Calculated properties

| Formula | Case | Functional | Remark | Binding energy of occupied level 10 (counted from the highest, with levels of like energy grouped) [eV] | Binding energy of occupied level 11 (counted from the highest, with levels of like energy grouped) [eV] | Binding energy of occupied level 12 (counted from the highest, with levels of like energy grouped) [eV] |
|---|---|---|---|---|---|---|
| gaseous SiCl2(NH3) | name: amminedichlorosilicon | G0W0@ωB97X-D3(BJ)//ωB97X-D3(BJ) | not checked against measurements | 24.1 | 24.8 | 30.3 |